Calculated properties

With r²SCAN+D4, we obtain for SSeTa (P6$_{3}$mc) a formation energy per atom of -1.1 eV atom⁻¹.

With DFT-r2SCAN, we obtain for BiO$_{6}$Sr$_{2}$Ta (C2/m) a formation energy per atom of -2.8 eV atom⁻¹.

Calculations on BiSeSn (P-3m1) with r²SCAN+rVV10 yield a formation energy per atom of -0.2 eV atom⁻¹.

With DFT-HSE06, we obtain for BiIO$_{2}$Pb (C2/m) a formation energy per atom of -1.1 eV atom⁻¹.

Calculations on LaBr3(ClO2)2 (P2/m) with r²SCAN+rVV10 yield a formation energy per atom of -0.7 eV atom⁻¹.

With DFT-r2SCAN, we obtain for HLaSe (P-6m2) a formation energy per atom of -1.7 eV atom⁻¹.

With r²SCAN+rVV10, we obtain for chalcopyrite AgGaSe$_{2}$ (I-42d) a formation energy per atom of -0.5 eV atom⁻¹. When it is measured, the formation enthalpy is -239.4 kJ/mol (298 K, EMF).

Calculations on MoO$_{6}$Te (R-3) with r²SCAN+rVV10 yield a formation energy per atom of -1.5 eV atom⁻¹.

Calculations on KNb2S4 (P-6m2) with r²SCAN+rVV10 yield a formation energy per atom of -1.5 eV atom⁻¹.

With DFT-r2SCAN, we obtain for Nb$_{2}$TiZr (Fm-3m) a formation energy per atom of 0.2 eV atom⁻¹.

Calculations on Ca$_{2}$HfS$_{4}$ (Pbam) with r²SCAN+rVV10 yield a formation energy per atom of -2.2 eV atom⁻¹.

Calculations on F$_{6}$GaSc (R-3) with DFT-r2SCAN yield a formation energy per atom of -3.6 eV atom⁻¹.

With HSE06+D3, we obtain for HfP$_{2}$Sr (R-3m) a formation energy per atom of -1.4 eV atom⁻¹.

Calculations on AlIO (Pmmn) with rev-vdW-DF2 yield a formation energy per atom of -1.9 eV atom⁻¹.

Calculations on MgCr4SiB4 (Cmmm) with DFT-r2SCAN yield a formation energy per atom of -0.2 eV atom⁻¹.

Calculations on LiBi2NbO6 (R3) with DFT-r2SCAN yield a formation energy per atom of -2.0 eV atom⁻¹.